Simulation summary

When orthorhombic Zn6KS6Cl (space group Pmn21, No. 31) is calculated with r2SCAN+rVV10, the cell volume per atom is 21.2 Å³/atom. When RbCaAu2As2 (space group P-3m1) is calculated with DFT-r2SCAN, the modulus of rigidity (G) is 23 GPa and the Young's modulus is 60 GPa. When Heusler AlMnNi2 is calculated with DFT-r2SCAN, the density is 6.91 g/cc, the energy above the convex hull of competing phases is -14 meV per atom, the E_coh per atom is 4.53 eV/atom and the density of states at the Fermi level is 0.77 per eV per atom. We ran DFT-r2SCAN on rhombohedral Al8Y3Tb (space group R3m, No. 160) and found that its transport spin polarisation P_t (negative for minority spin) is 0.00 %, its min. plasma freq. over all directions is 3.51 eV, its largest principal plasma frequency is 3.56 eV, its ρλ figure of merit is 18.1 10⁻¹⁶ Ω m², its (ρλ)_min (best transport axis) is 17.9 10⁻¹⁶ Ω m² and its resistivity × electron MFP, worst axis is 18.6 10⁻¹⁶ Ω m². We ran DFT-r2SCAN on monoclinic SnHgCu2Se3S (space group Cm, No. 8) and found that its lowest E_f (antisite pair) is 0.17 eV. When monoclinic ReW7AgBa15O40 (space group Cm, No. 8) is calculated with DFT-HSE06, the magnetic moment per atom is 0.00 μB per atom. When the (001) surface of Mg4InGa7Te16 (space group P-4) is calculated with DFT-r2SCAN, the surface energy per unit area is 0.35 J/m². We ran DFT-HSE06 on monoclinic HfMgLaSrO5F (space group P21, No. 4) and found that its calculated band gap E_g is 6.40 eV.